Relaxed structures from a DFT study of Sn on Ta's site at the 1/2⟨111⟩ 71° mixed dislocation in Ta (Im-3m)

They can include metastable forms and reference structures, such as a clean host or a free molecule. Learned potentials proposed many of the starting structures, and made any amorphous part.

The defect in the dipole's cell (SnTa413), relaxed in PBEsol with the first 225 atoms held:
414
Lattice="30.8487 0 -0.4737 1.2608 27.9065 0.4453 0 0 8.5265" pbc="T T T"
Ta 30.353 10.195 -0.191
Ta 22.396 5.496 -0.124
Ta 30.56 5.538 -0.113
Ta 26.447 7.771 -0.126
Ta 18.468 7.927 -0.065
Ta 22.48 10.155 -0.084
Ta 14.782 10.532 0.032
Ta 14.874 15.332 0.028
Ta 7.152 10.682 0.148
Ta 10.999 13.112 0.087
Ta 7.092 15.407 0.147
Ta 3.541 8.005 0.234
Ta 10.897 8.396 0.165
Ta 3.28 12.8 0.208
Ta 4.018 3.467 0.433
Ta 8.194 5.916 0.442
Ta 8.321 1.388 0.553
Ta 12.544 3.618 0.685
Ta 25.112 5.465 0.83
Ta 16.938 5.655 0.817
Ta 29.119 7.811 0.797
Ta 25.105 10.104 0.831
Ta 21.11 7.844 0.857
Ta 17.312 10.373 0.935
Ta 13.34 8.198 1.018
Ta 13.573 13.009 0.996
Ta 13.613 17.757 0.997
Ta 9.647 20.142 1.04
Ta 5.534 22.376 1.026
Ta 9.606 24.735 1.019
Ta 5.402 26.893 0.951
Ta 6.077 8.172 1.098
Ta 9.707 10.812 1.052
Ta 5.829 12.969 1.112
Ta 9.69 15.467 1.05
Ta 5.74 17.719 1.105
Ta 13.751 26.983 1.077
Ta 2.086 10.318 1.183
Ta 2.459 5.63 1.303
Ta 2.677 1.157 1.415
Ta 6.875 3.611 1.431
Ta 11.108 1.388 1.567
Ta 15.388 3.482 1.689
Ta 11.217 5.923 1.664
Ta 27.736 10.117 1.745
Ta 27.831 5.48 1.782
Ta 19.676 5.563 1.765
Ta 23.771 7.785 1.788
Ta 19.88 10.25 1.843
Ta 15.867 8.04 1.885
Ta 8.526 8.387 1.937
Ta 16.119 12.861 1.906
Ta 8.203 26.988 1.936
Ta 12.26 10.707 1.957
Ta 8.401 13.1 2.016
Ta 12.291 15.434 1.957
Ta 8.356 17.796 2.011
Ta 12.322 20.127 1.968
Ta 8.263 22.433 1.974
Ta 12.353 24.729 1.994
Ta 4.626 10.489 2.079
Ta 0.728 12.636 2.148
Ta 4.515 15.278 2.082
Ta 0.925 7.888 2.187
Ta 1.184 3.33 2.306
Ta 5.258 5.752 2.266
Ta 5.515 1.293 2.397
Ta 9.711 3.66 2.478
Ta 13.907 1.295 2.568
Ta 22.396 5.496 2.718
Ta 30.56 5.538 2.73
Ta 14.147 5.773 2.69
Ta 26.447 7.771 2.716
Ta 30.353 10.195 2.651
Ta 18.468 7.927 2.778
Ta 22.48 10.155 2.758
Ta 14.782 10.532 2.874
Ta 10.998 13.112 2.929
Ta 14.874 15.332 2.871
Ta 10.988 17.809 2.925
Ta 10.982 22.448 2.926
Ta 6.848 24.683 2.892
Ta 10.978 27.022 2.926
Ta 10.897 8.396 3.007
Ta 7.152 10.682 2.99
Ta 7.092 15.407 2.989
Ta 6.974 20.103 2.959
Ta 3.541 8.005 3.076
Ta 3.28 12.8 3.051
Ta 4.018 3.467 3.275
Ta 8.194 5.916 3.284
Ta 8.321 1.388 3.396
Ta 12.544 3.618 3.527
Ta 29.119 7.81 3.639
Ta 25.112 5.465 3.672
Ta 16.938 5.655 3.659
Ta 21.11 7.844 3.699
Ta 25.105 10.104 3.673
Ta 17.312 10.373 3.777
Ta 13.573 13.009 3.838
Ta 13.613 17.757 3.839
Ta 5.402 26.893 3.793
Ta 6.078 8.172 3.94
Ta 13.341 8.199 3.86
Ta 9.707 10.812 3.894
Ta 9.69 15.466 3.893
Ta 5.74 17.719 3.947
Ta 9.647 20.142 3.882
Ta 5.534 22.376 3.869
Ta 9.606 24.735 3.861
Ta 13.751 26.983 3.919
Ta 2.086 10.318 4.026
Ta 5.829 12.969 3.954
Ta 2.459 5.63 4.145
Ta 2.677 1.157 4.257
Ta 6.875 3.611 4.273
Ta 11.108 1.388 4.409
Ta 15.388 3.482 4.531
Ta 11.216 5.923 4.506
Ta 27.831 5.48 4.624
Ta 19.676 5.563 4.607
Ta 23.771 7.785 4.63
Ta 27.736 10.117 4.587
Ta 15.867 8.04 4.727
Ta 19.88 10.25 4.685
Ta 16.119 12.861 4.748
Ta 8.527 8.387 4.779
Ta 12.26 10.707 4.799
Ta 12.291 15.434 4.799
Ta 12.322 20.127 4.81
Ta 8.263 22.433 4.816
Ta 12.353 24.729 4.836
Ta 8.203 26.988 4.778
Ta 4.626 10.489 4.921
Ta 8.401 13.1 4.858
Ta 4.515 15.278 4.924
Ta 8.356 17.796 4.853
Ta 0.925 7.888 5.029
Ta 0.728 12.636 4.99
Ta 1.184 3.33 5.148
Ta 5.258 5.752 5.108
Ta 5.515 1.293 5.239
Ta 9.711 3.66 5.32
Ta 13.907 1.295 5.41
Ta 14.147 5.773 5.532
Ta 30.353 10.195 5.493
Ta 22.396 5.496 5.561
Ta 30.56 5.538 5.572
Ta 26.447 7.771 5.558
Ta 18.468 7.927 5.62
Ta 22.48 10.155 5.601
Ta 14.782 10.532 5.716
Ta 14.874 15.332 5.713
Ta 6.848 24.683 5.734
Ta 10.897 8.396 5.849
Ta 7.152 10.682 5.833
Ta 10.999 13.113 5.771
Ta 7.092 15.407 5.831
Ta 10.988 17.809 5.767
Ta 6.974 20.103 5.801
Ta 10.982 22.448 5.768
Ta 10.978 27.022 5.768
Ta 3.541 8.005 5.918
Ta 3.28 12.8 5.893
Ta 4.018 3.467 6.117
Ta 8.194 5.916 6.127
Ta 8.321 1.388 6.238
Ta 12.544 3.618 6.369
Ta 25.112 5.465 6.514
Ta 16.938 5.655 6.501
Ta 21.11 7.843 6.541
Ta 29.119 7.811 6.482
Ta 25.105 10.104 6.515
Ta 17.312 10.373 6.619
Ta 5.402 26.893 6.635
Ta 13.341 8.198 6.702
Ta 9.707 10.812 6.736
Ta 13.573 13.009 6.68
Ta 9.69 15.467 6.735
Ta 13.613 17.757 6.681
Ta 9.647 20.142 6.724
Ta 5.534 22.376 6.711
Ta 9.606 24.735 6.703
Ta 6.077 8.172 6.782
Ta 5.829 12.969 6.796
Ta 5.74 17.719 6.789
Ta 13.751 26.983 6.761
Ta 2.086 10.318 6.868
Ta 2.459 5.63 6.987
Ta 2.677 1.157 7.099
Ta 6.875 3.611 7.115
Ta 11.108 1.388 7.251
Ta 11.217 5.923 7.347
Ta 15.388 3.482 7.373
Ta 19.676 5.563 7.45
Ta 27.736 10.117 7.43
Ta 27.831 5.48 7.467
Ta 23.771 7.785 7.473
Ta 19.88 10.25 7.527
Ta 15.867 8.04 7.57
Ta 8.527 8.387 7.621
Ta 12.26 10.707 7.641
Ta 16.119 12.861 7.591
Ta 12.291 15.434 7.642
Ta 8.203 26.988 7.62
Ta 8.401 13.1 7.7
Ta 8.356 17.796 7.695
Ta 12.322 20.127 7.653
Ta 8.263 22.433 7.659
Ta 12.353 24.729 7.678
Ta 4.626 10.49 7.763
Ta 0.728 12.636 7.832
Ta 4.515 15.278 7.767
Ta 0.925 7.888 7.871
Ta 1.184 3.33 7.99
Ta 5.258 5.752 7.95
Ta 5.515 1.293 8.081
Ta 9.712 3.66 8.162
Ta 13.907 1.295 8.252
Ta 14.147 5.772 8.374
Ta 10.988 17.809 8.61
Ta 6.974 20.103 8.643
Ta 10.982 22.448 8.611
Ta 6.848 24.683 8.577
Ta 10.978 27.022 8.611
Ta 22.345 0.939 -0.158
Ta 18.208 3.349 -0.176
Ta 30.263 14.945 -0.199
Ta 26.488 3.18 -0.104
Ta 26.402 12.45 -0.138
Ta 22.52 14.899 -0.087
Ta 30.694 1.024 -0.036
Ta 18.659 12.708 -0.026
Ta 19.15 22.251 0.099
Ta 19.356 26.752 0.209
Ta 23.489 24.386 0.297
Ta 27.771 26.519 0.365
Ta 28.04 22.001 0.507
Ta 16.727 1.163 0.713
Ta 25.116 0.893 0.833
Ta 20.988 3.246 0.794
Ta 29 12.507 0.767
Ta 25.097 14.803 0.826
Ta 28.94 17.231 0.762
Ta 25.172 19.52 0.78
Ta 29.245 3.231 0.864
Ta 21.219 12.576 0.886
Ta 17.429 15.194 0.941
Ta 21.299 17.365 0.881
Ta 17.616 19.983 0.977
Ta 13.696 22.417 1.038
Ta 1.242 24.455 0.954
Ta 1.703 19.906 1.145
Ta 21.925 22.133 1.081
Ta 17.883 24.563 1.099
Ta 1.963 15.114 1.178
Ta 22.161 26.647 1.213
Ta 26.394 24.25 1.285
Ta 30.585 26.624 1.36
Ta 30.874 22.161 1.497
Ta 19.548 1.032 1.7
Ta 27.691 14.814 1.74
Ta 31.463 17.426 1.675
Ta 27.892 0.926 1.819
Ta 23.74 3.184 1.766
Ta 23.803 12.479 1.797
Ta 19.972 15.044 1.849
Ta 23.83 17.199 1.79
Ta 27.542 19.523 1.808
Ta 16.21 17.661 1.913
Ta 20.217 19.861 1.868
Ta 4.066 24.585 1.925
Ta 4.319 20.023 2.04
Ta 16.414 22.35 1.991
Ta 20.705 24.43 2.078
Ta 16.543 26.884 2.068
Ta 24.919 22 2.204
Ta 24.99 26.52 2.197
Ta 29.227 24.298 2.325
Ta 30.262 14.946 2.642
Ta 29.997 19.747 2.643
Ta 22.349 0.926 2.688
Ta 26.488 3.179 2.738
Ta 18.208 3.348 2.666
Ta 26.404 12.447 2.705
Ta 26.385 17.105 2.706
Ta 22.744 19.699 2.715
Ta 30.693 1.023 2.806
Ta 18.659 12.709 2.816
Ta 22.521 14.895 2.754
Ta 18.773 17.531 2.817
Ta 2.571 26.758 2.817
Ta 14.98 20.07 2.899
Ta 19.153 22.25 2.943
Ta 2.795 22.282 2.927
Ta 3.155 17.595 3.044
Ta 15.106 24.668 2.967
Ta 23.543 24.29 3.112
Ta 19.359 26.748 3.053
Ta 27.785 26.531 3.208
Ta 27.901 21.989 3.331
Ta 16.73 1.161 3.555
Ta 20.988 3.243 3.637
Ta 29.001 12.507 3.609
Ta 28.937 17.232 3.607
Ta 25.179 19.515 3.614
Ta 25.113 0.887 3.674
Ta 29.247 3.233 3.706
Ta 21.219 12.574 3.727
Ta 25.097 14.801 3.671
Ta 21.303 17.36 3.721
Ta 17.429 15.195 3.782
Ta 17.62 19.98 3.819
Ta 1.238 24.447 3.796
Ta 21.958 22.111 3.918
Ta 13.696 22.417 3.88
Ta 17.891 24.56 3.943
Ta 1.962 15.114 4.02
Ta 1.697 19.908 3.985
Ta 22.181 26.619 4.042
Ta 26.389 24.238 4.121
Ta 30.587 26.621 4.202
Ta 30.852 22.161 4.334
Ta 19.552 1.024 4.543
Ta 31.461 17.427 4.514
Ta 23.74 3.183 4.607
Ta 23.803 12.478 4.639
Ta 27.691 14.816 4.584
Ta 23.832 17.186 4.632
Ta 27.892 0.93 4.661
Ta 19.97 15.038 4.689
Ta 27.547 19.526 4.678
Ta 20.209 19.859 4.709
Ta 16.208 17.66 4.755
Ta 16.414 22.35 4.833
Ta 4.066 24.585 4.768
Ta 4.318 20.023 4.882
Ta 24.845 21.995 4.935
Ta 20.717 24.415 4.928
Ta 16.545 26.883 4.909
Ta 24.987 26.514 5.045
Ta 29.233 24.309 5.173
Ta 22.345 0.93 5.53
Ta 18.211 3.346 5.507
Ta 26.404 12.448 5.547
Ta 30.261 14.945 5.486
Ta 26.378 17.106 5.548
Ta 22.72 19.647 5.543
Ta 30.01 19.746 5.483
Ta 30.696 1.026 5.647
Ta 26.488 3.18 5.58
Ta 22.519 14.895 5.598
Ta 18.66 12.709 5.658
Ta 18.769 17.528 5.659
Ta 14.978 20.069 5.741
Ta 2.573 26.759 5.658
Ta 19.135 22.248 5.779
Ta 2.795 22.281 5.768
Ta 15.106 24.668 5.809
Ta 3.155 17.595 5.885
Ta 23.552 24.299 5.949
Ta 19.363 26.748 5.895
Ta 27.799 26.558 6.036
Ta 28.002 22.004 6.169
Ta 16.73 1.161 6.396
Ta 28.938 17.233 6.446
Ta 25.115 0.901 6.52
Ta 20.988 3.245 6.479
Ta 29.247 3.234 6.547
Ta 29 12.507 6.452
Ta 25.094 14.8 6.514
Ta 25.163 19.549 6.456
Ta 21.219 12.575 6.57
Ta 17.428 15.195 6.624
Ta 21.298 17.354 6.571
Ta 1.244 24.451 6.638
Ta 17.612 19.981 6.66
Ta 21.894 22.109 6.74
Ta 13.696 22.417 6.722
Ta 1.705 19.905 6.83
Ta 17.885 24.565 6.785
Ta 1.963 15.114 6.862
Ta 26.449 24.316 6.938
Ta 22.19 26.608 6.886
Ta 30.594 26.628 7.046
Ta 30.863 22.163 7.178
Ta 19.548 1.03 7.378
Ta 23.741 3.185 7.45
Ta 27.689 14.819 7.426
Ta 31.466 17.425 7.357
Ta 27.894 0.928 7.51
Ta 23.803 12.478 7.483
Ta 19.968 15.04 7.533
Ta 23.826 17.207 7.47
Ta 27.568 19.507 7.502
Ta 16.207 17.66 7.597
Ta 20.2 19.852 7.555
Ta 4.067 24.586 7.61
Ta 4.32 20.023 7.724
Ta 16.414 22.351 7.679
Ta 20.704 24.426 7.768
Ta 16.543 26.885 7.752
Sn 24.882 22.067 7.85
Ta 24.989 26.527 7.883
Ta 29.241 24.31 8.008
Ta 30.009 19.747 8.329
Ta 26.377 17.118 8.393
Ta 22.711 19.691 8.389
Ta 18.768 17.529 8.504
Ta 2.575 26.761 8.501
Ta 14.979 20.069 8.583
Ta 2.797 22.283 8.608
Ta 3.156 17.595 8.728
Ta 15.104 24.669 8.651

The defect in the dipole's cell (SnTa413), relaxed in PBEsol with the first 222 atoms held:
414
Lattice="30.8487 0 -0.4737 1.2608 27.9065 0.4453 0 0 8.5265" pbc="T T T"
Ta 18.21 3.347 -0.18
Ta 26.488 3.178 -0.105
Ta 22.396 5.496 -0.124
Ta 30.56 5.538 -0.113
Ta 26.447 7.771 -0.126
Ta 18.468 7.927 -0.065
Ta 30.692 1.021 -0.037
Ta 14.782 10.532 0.032
Ta 7.152 10.682 0.148
Ta 10.999 13.112 0.087
Ta 7.092 15.407 0.147
Ta 3.541 8.005 0.234
Ta 10.897 8.396 0.165
Ta 4.018 3.467 0.433
Ta 8.194 5.916 0.442
Ta 8.321 1.388 0.553
Ta 16.731 1.161 0.71
Ta 12.544 3.618 0.685
Ta 20.988 3.244 0.791
Ta 25.112 5.465 0.83
Ta 16.938 5.655 0.817
Ta 29.119 7.811 0.797
Ta 29.246 3.231 0.864
Ta 21.11 7.844 0.857
Ta 17.312 10.373 0.935
Ta 13.34 8.198 1.018
Ta 13.573 13.009 0.996
Ta 13.613 17.757 0.997
Ta 9.647 20.142 1.04
Ta 5.534 22.376 1.026
Ta 13.698 22.417 1.038
Ta 9.606 24.735 1.019
Ta 5.402 26.893 0.951
Ta 6.077 8.172 1.098
Ta 9.707 10.812 1.052
Ta 5.829 12.969 1.112
Ta 9.69 15.467 1.05
Ta 5.74 17.719 1.105
Ta 13.751 26.983 1.077
Ta 2.086 10.318 1.183
Ta 2.459 5.63 1.303
Ta 2.677 1.157 1.415
Ta 6.875 3.611 1.431
Ta 11.108 1.388 1.567
Ta 15.388 3.482 1.689
Ta 11.217 5.923 1.664
Ta 23.741 3.183 1.763
Ta 27.831 5.48 1.782
Ta 19.676 5.563 1.765
Ta 23.771 7.785 1.788
Ta 15.867 8.04 1.885
Ta 8.526 8.387 1.937
Ta 8.203 26.988 1.936
Ta 12.26 10.707 1.957
Ta 8.401 13.1 2.016
Ta 12.291 15.434 1.957
Ta 8.356 17.796 2.011
Ta 12.322 20.127 1.968
Ta 8.263 22.433 1.974
Ta 12.353 24.729 1.994
Ta 4.626 10.489 2.079
Ta 16.543 26.885 2.065
Ta 0.925 7.888 2.187
Ta 1.184 3.33 2.306
Ta 5.258 5.752 2.266
Ta 5.515 1.293 2.397
Ta 9.711 3.66 2.478
Ta 13.907 1.295 2.568
Ta 26.488 3.178 2.737
Ta 18.21 3.347 2.662
Ta 22.396 5.496 2.718
Ta 30.56 5.538 2.73
Ta 14.147 5.773 2.69
Ta 26.447 7.771 2.716
Ta 30.692 1.021 2.806
Ta 18.468 7.927 2.778
Ta 14.782 10.532 2.874
Ta 10.998 13.112 2.929
Ta 10.988 17.809 2.925
Ta 10.982 22.448 2.926
Ta 6.848 24.683 2.892
Ta 10.978 27.022 2.926
Ta 10.897 8.396 3.007
Ta 7.152 10.682 2.99
Ta 7.092 15.407 2.989
Ta 6.974 20.103 2.959
Ta 3.541 8.005 3.076
Ta 4.018 3.467 3.275
Ta 8.194 5.916 3.284
Ta 8.321 1.388 3.396
Ta 12.544 3.618 3.527
Ta 16.731 1.161 3.552
Ta 20.988 3.244 3.633
Ta 29.119 7.81 3.639
Ta 29.246 3.231 3.706
Ta 25.112 5.465 3.672
Ta 16.938 5.655 3.659
Ta 21.11 7.844 3.699
Ta 17.312 10.373 3.777
Ta 13.573 13.009 3.838
Ta 13.613 17.757 3.839
Ta 5.402 26.893 3.793
Ta 6.078 8.172 3.94
Ta 13.341 8.199 3.86
Ta 9.707 10.812 3.894
Ta 9.69 15.466 3.893
Ta 5.74 17.719 3.947
Ta 9.647 20.142 3.882
Ta 5.534 22.376 3.869
Ta 13.698 22.417 3.88
Ta 9.606 24.735 3.861
Ta 13.751 26.983 3.919
Ta 2.086 10.318 4.026
Ta 5.829 12.969 3.954
Ta 2.459 5.63 4.145
Ta 2.677 1.157 4.257
Ta 6.875 3.611 4.273
Ta 11.108 1.388 4.409
Ta 15.388 3.482 4.531
Ta 11.216 5.923 4.506
Ta 23.74 3.183 4.605
Ta 27.831 5.48 4.624
Ta 19.676 5.563 4.607
Ta 23.771 7.785 4.63
Ta 15.867 8.04 4.727
Ta 8.527 8.387 4.779
Ta 12.26 10.707 4.799
Ta 12.291 15.434 4.799
Ta 12.322 20.127 4.81
Ta 8.263 22.433 4.816
Ta 12.353 24.729 4.836
Ta 8.203 26.988 4.778
Ta 4.626 10.489 4.921
Ta 8.401 13.1 4.858
Ta 8.356 17.796 4.853
Ta 16.543 26.885 4.907
Ta 0.925 7.888 5.029
Ta 1.184 3.33 5.148
Ta 5.258 5.752 5.108
Ta 5.515 1.293 5.239
Ta 9.711 3.66 5.32
Ta 13.907 1.295 5.41
Ta 18.21 3.347 5.504
Ta 14.147 5.773 5.532
Ta 30.692 1.021 5.648
Ta 26.488 3.178 5.58
Ta 22.396 5.496 5.561
Ta 30.56 5.538 5.572
Ta 26.447 7.771 5.558
Ta 18.468 7.927 5.62
Ta 14.782 10.532 5.716
Ta 6.848 24.683 5.734
Ta 10.897 8.396 5.849
Ta 7.152 10.682 5.833
Ta 10.999 13.113 5.771
Ta 7.092 15.407 5.831
Ta 10.988 17.809 5.767
Ta 6.974 20.103 5.801
Ta 10.982 22.448 5.768
Ta 10.978 27.022 5.768
Ta 3.541 8.005 5.918
Ta 4.018 3.467 6.117
Ta 8.194 5.916 6.127
Ta 8.321 1.388 6.238
Ta 16.731 1.161 6.394
Ta 12.544 3.618 6.369
Ta 20.988 3.244 6.476
Ta 29.246 3.231 6.548
Ta 25.112 5.465 6.514
Ta 16.938 5.655 6.501
Ta 21.11 7.843 6.541
Ta 29.119 7.811 6.482
Ta 17.312 10.373 6.619
Ta 5.402 26.893 6.635
Ta 13.341 8.198 6.702
Ta 9.707 10.812 6.736
Ta 13.573 13.009 6.68
Ta 9.69 15.467 6.735
Ta 13.613 17.757 6.681
Ta 9.647 20.142 6.724
Ta 5.534 22.376 6.711
Ta 13.698 22.417 6.722
Ta 9.606 24.735 6.703
Ta 6.077 8.172 6.782
Ta 5.829 12.969 6.796
Ta 5.74 17.719 6.789
Ta 13.751 26.983 6.761
Ta 2.086 10.318 6.868
Ta 2.459 5.63 6.987
Ta 2.677 1.157 7.099
Ta 6.875 3.611 7.115
Ta 11.108 1.388 7.251
Ta 11.217 5.923 7.347
Ta 23.741 3.183 7.447
Ta 15.388 3.482 7.373
Ta 19.676 5.563 7.45
Ta 27.831 5.48 7.467
Ta 23.771 7.785 7.473
Ta 15.867 8.04 7.57
Ta 8.527 8.387 7.621
Ta 12.26 10.707 7.641
Ta 12.291 15.434 7.642
Ta 8.203 26.988 7.62
Ta 8.401 13.1 7.7
Ta 8.356 17.796 7.695
Ta 12.322 20.127 7.653
Ta 8.263 22.433 7.659
Ta 12.353 24.729 7.678
Ta 16.543 26.885 7.75
Ta 4.626 10.49 7.763
Ta 0.925 7.888 7.871
Ta 1.184 3.33 7.99
Ta 5.258 5.752 7.95
Ta 5.515 1.293 8.081
Ta 9.712 3.66 8.162
Ta 13.907 1.295 8.252
Ta 14.147 5.772 8.374
Ta 10.988 17.809 8.61
Ta 6.974 20.103 8.643
Ta 10.982 22.448 8.611
Ta 6.848 24.683 8.577
Ta 10.978 27.022 8.611
Ta 22.343 0.927 -0.162
Ta 30.353 10.195 -0.191
Ta 30.261 14.951 -0.193
Ta 22.48 10.152 -0.083
Ta 26.401 12.444 -0.135
Ta 22.521 14.903 -0.087
Ta 18.658 12.71 -0.028
Ta 14.87 15.33 0.026
Ta 19.135 22.264 0.092
Ta 3.279 12.8 0.209
Ta 23.56 24.278 0.23
Ta 19.365 26.75 0.202
Ta 27.768 26.522 0.37
Ta 28.012 22.036 0.496
Ta 25.115 0.89 0.831
Ta 25.106 10.104 0.831
Ta 29.002 12.51 0.773
Ta 25.095 14.784 0.828
Ta 28.932 17.252 0.778
Sn 25.14 19.452 0.752
Ta 21.217 12.577 0.881
Ta 17.428 15.194 0.938
Ta 21.294 17.378 0.874
Ta 17.607 19.985 0.978
Ta 1.243 24.456 0.962
Ta 1.715 19.909 1.15
Ta 21.936 22.13 1.051
Ta 17.884 24.566 1.09
Ta 1.961 15.113 1.181
Ta 22.192 26.609 1.184
Ta 26.388 24.237 1.296
Ta 30.582 26.626 1.364
Ta 30.873 22.17 1.501
Ta 19.552 1.026 1.691
Ta 27.737 10.117 1.745
Ta 27.688 14.824 1.742
Ta 31.469 17.42 1.678
Ta 27.889 0.925 1.823
Ta 19.88 10.248 1.844
Ta 23.803 12.472 1.797
Ta 19.967 15.047 1.844
Ta 23.796 17.143 1.818
Ta 27.606 19.566 1.847
Ta 16.118 12.86 1.906
Ta 16.207 17.659 1.91
Ta 20.215 19.871 1.865
Ta 4.067 24.588 1.927
Ta 4.325 20.023 2.045
Ta 16.411 22.353 1.989
Ta 0.729 12.638 2.15
Ta 4.515 15.278 2.083
Ta 24.89 22.003 2.126
Ta 20.707 24.425 2.068
Ta 24.988 26.524 2.19
Ta 29.234 24.309 2.335
Ta 30.26 14.947 2.648
Ta 22.343 0.929 2.679
Ta 30.352 10.197 2.652
Ta 26.405 12.447 2.706
Ta 26.394 17.117 2.703
Ta 22.76 19.698 2.688
Ta 30.055 19.746 2.675
Ta 22.481 10.151 2.759
Ta 18.658 12.712 2.813
Ta 22.505 14.865 2.77
Ta 18.774 17.535 2.815
Ta 2.573 26.762 2.817
Ta 14.871 15.331 2.869
Ta 14.981 20.069 2.896
Ta 2.797 22.287 2.928
Ta 19.146 22.256 2.932
Ta 3.158 17.594 3.048
Ta 15.105 24.67 2.965
Ta 19.366 26.75 3.044
Ta 3.28 12.8 3.052
Ta 23.548 24.299 3.079
Ta 27.769 26.527 3.21
Ta 27.915 22.004 3.333
Ta 29.002 12.51 3.611
Ta 28.935 17.245 3.614
Ta 25.226 19.532 3.596
Ta 25.116 0.892 3.675
Ta 25.106 10.104 3.675
Ta 21.217 12.574 3.73
Ta 25.093 14.808 3.669
Ta 21.315 17.38 3.715
Ta 17.43 15.196 3.78
Ta 17.618 19.985 3.811
Ta 1.242 24.456 3.803
Ta 21.948 22.12 3.889
Ta 17.886 24.566 3.933
Ta 1.96 15.115 4.024
Ta 1.714 19.908 3.995
Ta 22.188 26.614 4.028
Ta 26.381 24.252 4.125
Ta 30.578 26.622 4.205
Ta 30.85 22.174 4.343
Ta 19.551 1.027 4.533
Ta 31.464 17.423 4.523
Ta 27.737 10.117 4.587
Ta 23.805 12.477 4.639
Ta 27.692 14.817 4.587
Ta 23.836 17.202 4.643
Ta 27.889 0.925 4.666
Ta 19.879 10.246 4.686
Ta 16.118 12.86 4.748
Ta 19.972 15.052 4.688
Ta 27.571 19.537 4.698
Ta 20.208 19.867 4.697
Ta 16.208 17.66 4.751
Ta 16.414 22.353 4.83
Ta 4.066 24.586 4.77
Ta 4.514 15.276 4.926
Ta 4.324 20.024 4.889
Ta 20.709 24.423 4.909
Ta 0.728 12.638 4.991
Ta 24.89 21.995 4.954
Ta 24.984 26.524 5.034
Ta 29.227 24.303 5.175
Ta 22.342 0.93 5.522
Ta 30.354 10.194 5.493
Ta 26.401 12.45 5.549
Ta 30.26 14.954 5.49
Ta 26.377 17.12 5.539
Ta 22.746 19.7 5.535
Ta 30.027 19.751 5.513
Ta 22.481 10.153 5.602
Ta 22.515 14.892 5.598
Ta 18.659 12.711 5.657
Ta 14.872 15.329 5.711
Ta 18.773 17.53 5.652
Ta 14.976 20.069 5.736
Ta 2.571 26.76 5.659
Ta 2.794 22.286 5.773
Ta 19.152 22.261 5.772
Ta 15.105 24.67 5.806
Ta 3.28 12.8 5.894
Ta 3.158 17.593 5.891
Ta 23.548 24.295 5.919
Ta 19.366 26.75 5.887
Ta 27.769 26.522 6.051
Ta 27.938 22.001 6.191
Ta 25.164 19.527 6.428
Ta 25.115 0.889 6.517
Ta 25.106 10.103 6.515
Ta 29.002 12.507 6.451
Ta 25.097 14.81 6.517
Ta 28.925 17.249 6.462
Ta 21.217 12.576 6.571
Ta 17.43 15.196 6.621
Ta 21.306 17.377 6.565
Ta 17.604 19.983 6.65
Ta 1.239 24.453 6.644
Ta 21.945 22.131 6.735
Ta 1.71 19.907 6.842
Ta 17.881 24.568 6.774
Ta 1.961 15.114 6.865
Ta 22.19 26.614 6.872
Ta 26.38 24.248 6.97
Ta 30.582 26.626 7.048
Ta 30.863 22.165 7.185
Ta 19.553 1.025 7.375
Ta 27.737 10.116 7.43
Ta 27.705 14.785 7.416
Ta 31.461 17.428 7.364
Ta 27.889 0.925 7.508
Ta 19.879 10.249 7.528
Ta 23.801 12.474 7.482
Ta 19.969 15.044 7.53
Ta 23.821 17.201 7.478
Ta 27.529 19.546 7.539
Ta 20.148 19.867 7.532
Ta 16.117 12.859 7.59
Ta 16.205 17.659 7.594
Ta 4.067 24.587 7.611
Ta 4.322 20.024 7.728
Ta 16.41 22.354 7.674
Ta 20.704 24.427 7.748
Ta 0.729 12.639 7.835
Ta 4.515 15.277 7.768
Ta 24.881 21.998 7.779
Ta 24.985 26.521 7.879
Ta 29.24 24.31 8.016
Ta 30.006 19.75 8.345
Ta 26.406 17.057 8.368
Ta 22.634 19.707 8.351
Ta 18.76 17.524 8.501
Ta 2.573 26.761 8.501
Ta 14.976 20.07 8.58
Ta 2.798 22.287 8.613
Ta 15.104 24.67 8.648
Ta 3.156 17.593 8.732
